Simulation summary

non-crystalline Te₄₃As₂₆Ge₂₁Se₁₀
functional: r²SCAN+rVV10
remark: a learned potential made the glass; its conductivities tend to be high
Cahill-Pohl lower limit to the thermal conductivity at 300 K: 0.27 W/m·K
Cahill-Pohl minimum thermal conductivity at high temperature: 0.27 W/m·K
longitudinal speed of sound: 2.35 km/s
shear wave speed: 1.27 km/s

non-crystalline ZnO-In₂O₃-Ga₂O₃ (18.5 mol% In₂O₃ and 8.9 mol% Ga₂O₃, balance ZnO)
functional: r²SCAN+rVV10
remark: a learned potential made the glass
Cahill-Pohl lower limit to the thermal conductivity at 300 K: 0.92 W/m·K
Cahill-Pohl minimum thermal conductivity at high temperature: 1.0 W/m·K
longitudinal speed of sound: 5.00 km/s
shear wave speed: 2.45 km/s